Calculated properties

At the binary-encounter-Bethe (BEB) theory on G0W0 levels//ωB97X-D3(BJ) level, gaseous Bi(OH)3 (name: trihydroxobismuth) (remark: this method missed its lab check) shows a total electron-impact ionization cross section at the peak of 10.4 Å².
At the binary-encounter-Bethe (BEB) theory on G0W0 levels//ωB97X-D3(BJ) level, gaseous SeH(iPr) (name: hydrido(isopropyl)selenium) (remark: this method missed its lab check) shows a total electron-impact ionization cross section at the peak of 13.8 Å².
At the binary-encounter-Bethe (BEB) theory on Hartree-Fock orbitals with an ωB97M-V threshold level, gaseous BH(OMe) (name: hydrido(methoxo)boron) (remark: this method missed its lab check) shows a total electron-impact ionization cross section at the peak of 6.46 Å².
At the binary-encounter-Bethe (BEB) theory on Hartree-Fock orbitals with an ωB97M-V threshold level, gaseous AlF3(thf) (name: trifluoro(tetrahydrofuran)aluminium) (remark: this method missed its lab check) shows a total electron-impact ionization cross section at the peak of 14.8 Å².
According to binary-encounter-Bethe (BEB) theory on G0W0 levels//ωB97X-D3(BJ), gaseous IrF2Cl2 (name: dichlorodifluoroiridium) (remark: not checked against measurements) has a total electron-impact ionization cross section at the peak of 14.0 Å² and an electron energy E_max at peak ionization cross section of 84 eV.
According to binary-encounter-Bethe (BEB) theory on G0W0 levels//ωB97X-D3(BJ), gaseous SnFBr2 (name: dibromofluorotin) (remark: this method missed its lab check) has a total electron-impact ionization cross section at the peak of 12.9 Å².
At the binary-encounter-Bethe (BEB) theory on G0W0 levels//ωB97X-D3(BJ) level, gaseous AlCl2(NSi2H6) (name: dichloro(disilylamido)aluminium) (remark: this method missed its lab check) shows a total electron-impact ionization cross section at the peak of 19.7 Å².
According to binary-encounter-Bethe (BEB) theory on G0W0 levels//ωB97X-D3(BJ), gaseous SeH (name: selenium monohydride) (remark: this method missed its lab check) has a total electron-impact ionization cross section at the peak of 4.94 Å².